Simulation summary

cubic HfCo2Ga (#225), under uniaxial strain of -1% in the [111] direction | GGA-PBEsol | volume 13.1 Å³ per atom
Cs3LaLu2S6 (Cm) | r2SCAN+SOC (remark: doubtful: it includes the strain energy of another functional's geometry) | energy of formation -2.11 eV per atom
SrPtGe3 (I4mm) | WC | density of states within about 0.2 eV of the Fermi level 0.326 states/eV per atom
orthorhombic Zn3S2Se (#71) | GGA-PBEsol (remark: without LO-TO splitting) | top optical phonon 257 cm⁻¹
Ni2AuGa (P4/mmm) | HSE12s | volume 12.9 Å³ per atom
rhombohedral CsKClI (#160) | r2SCAN+D4 | calculated band gap 4.36 eV
monoclinic Ca4Se2BrCl3 (#8) | PBEsol+D3(BJ) | calculated smallest direct gap 3.196 eV
cubic MgNiCuZn (#216), at a pressure of 2.5 GPa | PET-OMat-S (machine-learned potential) (remark: without LO-TO splitting) | top optical phonon 311 cm⁻¹
Al2NP (Pmn21), +2% biaxial strain in the (001) plane | PET-MAD-S 1.6 (machine-learned potential) | volume 15.0 Å³ per atom
rhombohedral RbKBaSrBr6 (#146) | DD-r2SCANH | calculated band gap 7.61 eV
trigonal ScInAlN3 (#156), at a pressure of 4 GPa | PET-OMAD-S (machine-learned potential) | mean lattice thermal conductivity at 300 K 10.82 W/(m K) | lattice thermal conductivity across the c axis at 300 K 11.25 W/(m K) | lattice thermal conductivity along the c axis at 300 K 9.963 W/(m K) | mean lattice thermal conductivity at 300 K with a single isotope of each element 10.83 W/(m K)
tetragonal PbTiO3, under uniaxial strain of -1.2% in the [100] direction | r²SCAN (remark: doubtful: two programs disagree under PBEsol) | lattice constant c 4.463 Å [lab value: unstrained PbTiO3 (tetragonal perovskite type, P4mm): a = 3.896, c = 4.136 Å]